With scalar-relativistic MP2, we obtain for an isolated pair of neutral Be and Ni atoms (lowest electronic state found, head-on collision, by centre-of-mass energy) (remark: not checked against measurements; far from CCSD(T), as second order isn't enough) a minimum approach distance at an energy of 1 eV of 1.249 angstrom, a minimum approach distance at an energy of 3 eV of 1.182 angstrom and a minimum approach distance at an energy of 10 eV of 1.038 angstrom. Calculations on an isolated pair of neutral K and Rb atoms (lowest electronic state found, head-on collision, by centre-of-mass energy) with scalar-relativistic MP2 (remark: not checked against measurements) yield a minimum approach distance at an energy of 1 eV of 2.549 angstrom, a minimum approach distance at an energy of 3 eV of 2.197 angstrom, a minimum approach distance at an energy of 10 eV of 1.818 angstrom, a minimum approach distance at an energy of 30 eV of 1.471 angstrom, a minimum approach distance at an energy of 100 eV of 1.101 angstrom and a minimum approach distance at an energy of 300 eV of 0.812 angstrom. With scalar-relativistic CCSD(T), we obtain for the isolated neutral Be–N diatomic system (lowest electronic state found, head-on collision, by centre-of-mass energy) (remark: not checked against measurements) a minimum approach distance at an energy of 1 eV of 1.166 angstrom, a minimum approach distance at an energy of 3 eV of 1.072 angstrom, a minimum approach distance at an energy of 10 eV of 0.924 angstrom, a minimum approach distance at an energy of 30 eV of 0.738 angstrom, a minimum approach distance at an energy of 100 eV of 0.4751 angstrom and a minimum approach distance at an energy of 300 eV of 0.3053 angstrom. With scalar-relativistic CCSD(T), we obtain for the isolated neutral In–Cs diatomic system (lowest electronic state found, head-on collision, by centre-of-mass energy) (remark: not checked against measurements) a minimum approach distance at an energy of 1000 eV of 0.741 angstrom and a minimum approach distance at an energy of 3000 eV of 0.533 angstrom. With scalar-relativistic ωB97M-V, we obtain for the isolated neutral Li–Tc diatomic system (lowest electronic state found, head-on collision, by centre-of-mass energy) (remark: not checked against measurements) a minimum approach distance at an energy of 1000 eV of 0.3183 angstrom and a minimum approach distance at an energy of 3000 eV of 0.1842 angstrom. Calculations on the isolated neutral Pd–In diatomic system (lowest electronic state found, head-on collision, by centre-of-mass energy) with scalar-relativistic MP2 (remark: not checked against measurements) yield a minimum approach distance at an energy of 1 eV of 1.926 angstrom, a minimum approach distance at an energy of 3 eV of 1.844 angstrom, a minimum approach distance at an energy of 10 eV of 1.681 angstrom, a minimum approach distance at an energy of 30 eV of 1.478 angstrom, a minimum approach distance at an energy of 100 eV of 1.216 angstrom and a minimum approach distance at an energy of 300 eV of 0.960 angstrom. With scalar-relativistic PBE0, we obtain for the isolated neutral Ga–Sb diatomic system (lowest electronic state found, head-on collision, by centre-of-mass energy) (remark: not checked against measurements) a minimum approach distance at an energy of 1000 eV of 0.644 angstrom and a minimum approach distance at an energy of 3000 eV of 0.4607 angstrom. With scalar-relativistic r2SCAN, we obtain for an isolated pair of neutral As and Ba atoms (lowest electronic state found, head-on collision, by centre-of-mass energy) (remark: not checked against measurements) a minimum approach distance at an energy of 1 eV of 2.065 angstrom, a minimum approach distance at an energy of 3 eV of 1.961 angstrom, a minimum approach distance at an energy of 10 eV of 1.758 angstrom, a minimum approach distance at an energy of 30 eV of 1.506 angstrom, a minimum approach distance at an energy of 100 eV of 1.199 angstrom and a minimum approach distance at an energy of 300 eV of 0.924 angstrom. With scalar-relativistic Hartree-Fock, we obtain for the isolated neutral Te–Cs diatomic system (lowest electronic state found, head-on collision, by centre-of-mass energy) (remark: not checked against measurements) a minimum approach distance at an energy of 1000 eV of 0.755 angstrom and a minimum approach distance at an energy of 3000 eV of 0.539 angstrom. Calculations on the isolated neutral Cs–Ir diatomic system (lowest electronic state found, head-on collision, by centre-of-mass energy) with scalar-relativistic Hartree-Fock (remark: not checked against measurements; lacks spin-orbit coupling, which matters here) yield a minimum approach distance at an energy of 3 eV of 2.118 angstrom, a minimum approach distance at an energy of 10 eV of 1.812 angstrom, a minimum approach distance at an energy of 30 eV of 1.556 angstrom and a minimum approach distance at an energy of 100 eV of 1.278 angstrom. Calculations on the isolated neutral S–Co diatomic system (lowest electronic state found, head-on collision, by centre-of-mass energy) with scalar-relativistic r2SCAN (remark: not checked against measurements) yield a minimum approach distance at an energy of 300 eV of 0.684 angstrom, a minimum approach distance at an energy of 1000 eV of 0.4702 angstrom and a minimum approach distance at an energy of 3000 eV of 0.3152 angstrom. Calculations on an isolated pair of neutral Zn and Au atoms (lowest electronic state found, head-on collision, by centre-of-mass energy) with scalar-relativistic Hartree-Fock (remark: not checked against measurements) yield a minimum approach distance at an energy of 1 eV of 2.038 angstrom, a minimum approach distance at an energy of 3 eV of 1.885 angstrom, a minimum approach distance at an energy of 10 eV of 1.652 angstrom, a minimum approach distance at an energy of 30 eV of 1.415 angstrom, a minimum approach distance at an energy of 100 eV of 1.146 angstrom and a minimum approach distance at an energy of 300 eV of 0.899 angstrom. With scalar-relativistic r2SCAN, we obtain for an isolated pair of neutral Zr and Rh atoms (lowest electronic state found, head-on collision, by centre-of-mass energy) (remark: not checked against measurements; r2SCAN's free Zr atom has a configuration that isn't the lowest in CCSD(T)) a minimum approach distance at an energy of 1 eV of 1.640 angstrom, a minimum approach distance at an energy of 3 eV of 1.594 angstrom, a minimum approach distance at an energy of 10 eV of 1.489 angstrom, a minimum approach distance at an energy of 30 eV of 1.333 angstrom, a minimum approach distance at an energy of 100 eV of 1.114 angstrom and a minimum approach distance at an energy of 300 eV of 0.905 angstrom. Calculations on an isolated pair of neutral Pd atoms (lowest electronic state found, head-on collision, by centre-of-mass energy) with scalar-relativistic ωB97M-V (remark: not checked against measurements) yield a minimum approach distance at an energy of 1 eV of 2.086 angstrom, a minimum approach distance at an energy of 3 eV of 1.926 angstrom, a minimum approach distance at an energy of 10 eV of 1.681 angstrom, a minimum approach distance at an energy of 30 eV of 1.445 angstrom, a minimum approach distance at an energy of 100 eV of 1.172 angstrom and a minimum approach distance at an energy of 300 eV of 0.927 angstrom. Calculations on the isolated neutral Zr–Mo diatomic system (lowest electronic state found, head-on collision, by centre-of-mass energy) with scalar-relativistic LDA (remark: not checked against measurements) yield a minimum approach distance at an energy of 1000 eV of 0.659 angstrom and a minimum approach distance at an energy of 3000 eV of 0.4697 angstrom. Calculations on an isolated pair of neutral Mg and I atoms (lowest electronic state found, head-on collision, by centre-of-mass energy) with scalar-relativistic ωB97M-V (remark: not checked against measurements) yield a minimum approach distance at an energy of 1000 eV of 0.535 angstrom and a minimum approach distance at an energy of 3000 eV of 0.3589 angstrom. Calculations on a free pair of neutral neon atoms (lowest electronic state found, head-on collision, by centre-of-mass energy) with scalar-relativistic PBE0 (remark: the same calculation in r2SCAN missed its lab check on noble gases' repulsion below 80 eV) yield a minimum approach distance at an energy of 1000 eV of 0.3077 angstrom and a minimum approach distance at an energy of 3000 eV of 0.1762 angstrom. Calculations on an isolated pair of neutral Cl and Ir atoms (lowest electronic state found, head-on collision, by centre-of-mass energy) with scalar-relativistic PBE0 (remark: not checked against measurements; lacks spin-orbit coupling, which matters here) yield a minimum approach distance at an energy of 1 eV of 1.668 angstrom, a minimum approach distance at an energy of 3 eV of 1.608 angstrom, a minimum approach distance at an energy of 10 eV of 1.475 angstrom, a minimum approach distance at an energy of 30 eV of 1.293 angstrom and a minimum approach distance at an energy of 100 eV of 1.054 angstrom. Calculations on the isolated neutral Mn–Tl diatomic system (lowest electronic state found, head-on collision, by centre-of-mass energy) with scalar-relativistic MP2 (remark: not checked against measurements) yield a minimum approach distance at an energy of 300 eV of 0.888 angstrom. With scalar-relativistic PBE0, we obtain for the isolated neutral Fe–Br diatomic system (lowest electronic state found, head-on collision, by centre-of-mass energy) (remark: not checked against measurements) a minimum approach distance at an energy of 1000 eV of 0.565 angstrom and a minimum approach distance at an energy of 3000 eV of 0.3927 angstrom. With scalar-relativistic Hartree-Fock, we obtain for an isolated pair of neutral Pt atoms (lowest electronic state found, head-on collision, by centre-of-mass energy) (remark: not checked against measurements; lacks spin-orbit coupling, which matters here) a minimum approach distance at an energy of 1 eV of 2.115 angstrom, a minimum approach distance at an energy of 3 eV of 1.973 angstrom, a minimum approach distance at an energy of 10 eV of 1.756 angstrom, a minimum approach distance at an energy of 30 eV of 1.529 angstrom and a minimum approach distance at an energy of 100 eV of 1.260 angstrom. With scalar-relativistic r2SCAN, we obtain for an isolated pair of neutral Na and Ga atoms (lowest electronic state found, head-on collision, by centre-of-mass energy) (remark: not checked against measurements) a minimum approach distance at an energy of 1000 eV of 0.4381 angstrom and a minimum approach distance at an energy of 3000 eV of 0.2886 angstrom. With scalar-relativistic MP2, we obtain for the isolated neutral N–As diatomic system (lowest electronic state found, head-on collision, by centre-of-mass energy) (remark: not checked against measurements) a minimum approach distance at an energy of 1000 eV of 0.3884 angstrom and a minimum approach distance at an energy of 3000 eV of 0.2432 angstrom. Calculations on the isolated neutral Rb–Zr diatomic system (lowest electronic state found, head-on collision, by centre-of-mass energy) with scalar-relativistic PBE0 (remark: not checked against measurements) yield a minimum approach distance at an energy of 1 eV of 2.335 angstrom, a minimum approach distance at an energy of 3 eV of 2.086 angstrom, a minimum approach distance at an energy of 10 eV of 1.787 angstrom, a minimum approach distance at an energy of 30 eV of 1.499 angstrom, a minimum approach distance at an energy of 100 eV of 1.180 angstrom and a minimum approach distance at an energy of 300 eV of 0.903 angstrom. With scalar-relativistic Hartree-Fock, we obtain for the isolated neutral Be–Pt diatomic system (lowest electronic state found, head-on collision, by centre-of-mass energy) (remark: not checked against measurements; lacks spin-orbit coupling, which matters here) a minimum approach distance at an energy of 1 eV of 1.535 angstrom, a minimum approach distance at an energy of 3 eV of 1.435 angstrom, a minimum approach distance at an energy of 10 eV of 1.253 angstrom, a minimum approach distance at an energy of 30 eV of 1.047 angstrom and a minimum approach distance at an energy of 100 eV of 0.804 angstrom. With scalar-relativistic MP2, we obtain for the isolated neutral Pd–Re diatomic system (lowest electronic state found, head-on collision, by centre-of-mass energy) (remark: not checked against measurements; lacks spin-orbit coupling, which matters here; less sure, as one determinant describes the pair poorly) a minimum approach distance at an energy of 1 eV of 1.940 angstrom, a minimum approach distance at an energy of 3 eV of 1.832 angstrom and a minimum approach distance at an energy of 10 eV of 1.642 angstrom. Calculations on the isolated neutral Al–Co diatomic system (lowest electronic state found, head-on collision, by centre-of-mass energy) with scalar-relativistic r2SCAN (remark: not checked against measurements) yield a minimum approach distance at an energy of 300 eV of 0.659 angstrom, a minimum approach distance at an energy of 1000 eV of 0.4421 angstrom and a minimum approach distance at an energy of 3000 eV of 0.2927 angstrom. Calculations on an isolated pair of neutral N and Ir atoms (lowest electronic state found, head-on collision, by centre-of-mass energy) with scalar-relativistic LDA (remark: not checked against measurements; lacks spin-orbit coupling, which matters here) yield a minimum approach distance at an energy of 1 eV of 1.236 angstrom, a minimum approach distance at an energy of 3 eV of 1.210 angstrom, a minimum approach distance at an energy of 10 eV of 1.141 angstrom, a minimum approach distance at an energy of 30 eV of 1.024 angstrom and a minimum approach distance at an energy of 100 eV of 0.844 angstrom. With scalar-relativistic ωB97M-V, we obtain for the isolated neutral Hf–Re diatomic system (lowest electronic state found, head-on collision, by centre-of-mass energy) (remark: not checked against measurements) a minimum approach distance at an energy of 300 eV of 0.973 angstrom, a minimum approach distance at an energy of 1000 eV of 0.753 angstrom and a minimum approach distance at an energy of 3000 eV of 0.575 angstrom. Calculations on the isolated neutral Ru–Re diatomic system (lowest electronic state found, head-on collision, by centre-of-mass energy) with scalar-relativistic LDA (remark: not checked against measurements; lacks spin-orbit coupling, which matters here) yield a minimum approach distance at an energy of 1 eV of 1.614 angstrom, a minimum approach distance at an energy of 3 eV of 1.577 angstrom, a minimum approach distance at an energy of 10 eV of 1.490 angstrom, a minimum approach distance at an energy of 30 eV of 1.353 angstrom and a minimum approach distance at an energy of 100 eV of 1.151 angstrom. Calculations on the isolated neutral Ir–Bi diatomic system (lowest electronic state found, head-on collision, by centre-of-mass energy) with scalar-relativistic MP2 (remark: not checked against measurements) yield a minimum approach distance at an energy of 300 eV of 1.058 angstrom. With scalar-relativistic LDA, we obtain for the isolated neutral Be–S diatomic system (lowest electronic state found, head-on collision, by centre-of-mass energy) (remark: not checked against measurements) a minimum approach distance at an energy of 1 eV of 1.290 angstrom, a minimum approach distance at an energy of 3 eV of 1.238 angstrom, a minimum approach distance at an energy of 10 eV of 1.114 angstrom, a minimum approach distance at an energy of 30 eV of 0.912 angstrom, a minimum approach distance at an energy of 100 eV of 0.628 angstrom and a minimum approach distance at an energy of 300 eV of 0.4313 angstrom.